{"formula": "Ca3Ga8", "sg": "No. 71", "xc": "PBEsol", "formation energy [eV/atom]": -0.47}
{"formula": "ZrReS3Te", "sg": "P3m1", "xc": "LDA", "remark": "doubtful: it includes the strain energy of another functional's geometry", "formation energy [eV/atom]": -0.73}
{"formula": "Al2CS", "sg": "No. 160", "xc": "PBEsol", "formation energy [eV/atom]": -0.45}
{"formula": "Zr3NbC4", "sg": "No. 221", "xc": "r2SCAN", "formation energy [eV/atom]": -0.98}
{"formula": "TmLa2Mn9Ga6", "sg": "No. 191", "xc": "PBE", "formation energy [eV/atom]": -0.16}
{"formula": "Ba2ZrSnO6", "sg": "No. 123", "xc": "r2SCAN", "formation energy [eV/atom]": -3.09}
{"formula": "Ni2ReSn", "sg": "No. 225", "xc": "r2SCAN", "remark": "doubtful: it includes the strain energy of another functional's geometry", "formation energy [eV/atom]": 0.29}
{"formula": "ZrMo5N6", "sg": "No. 12", "xc": "rVV10", "remark": "doubtful: it includes the strain energy of another functional's geometry", "formation energy [eV/atom]": -0.58}
{"formula": "WMoSi4", "sg": "No. 65", "xc": "PBEsol", "remark": "doubtful: it includes the strain energy of another functional's geometry", "formation energy [eV/atom]": -0.49}
{"formula": "NbV2Si6", "sg": "No. 21", "xc": "r²SCAN+rVV10", "remark": "doubtful: it includes the strain energy of another functional's geometry", "formation energy [eV/atom]": -0.47}
{"formula": "Ba2LiSbO4", "sg": "P4/mmm", "xc": "SevenNet-0 (machine-learned potential)", "formation energy [eV/atom]": -1.89}
{"formula": "LiPb", "sg": "P-6m2", "xc": "PET-MAD-S 1.6 (machine-learned potential)", "formation energy [eV/atom]": -0.27, "expt.": "LiPb (β-brass type, Pm-3m): formation enthalpy -61.2 kJ/mol, or -0.317 eV/atom (298 K)"}